Simulation summary

According to PBEsol+D3(BJ), tetragonal Li$_6$NCl$_3$ (I4/m) (in the unit cell of Li$_6$NBr$_3$) has an electron effective mass of 0.40 electron masses.
According to r²SCAN+rVV10, a freestanding sheet of W$_3$MoS$_2$Se$_6$ has an electron effective mass of 0.40 electron masses.
According to r2SCAN, CdZn3S4 (P3m1) (+2.4% uniaxial strain along [1-100], other dimensions held) has an electron effective mass of 0.18 electron masses.
At the rVV10 level, cubic KTO (Pm$\bar{3}$m) (-1.5% uniaxial deformation along [111]) (remark: doubtful: the result may have an error that comes from the set-up or the analysis) shows an electron effective mass of 0.42 electron masses. Experimentally, unstrained KTaO3 (perovskite, Pm-3m) has an electron mass of 0.8 m_e (density-of-states, Seebeck coefficient).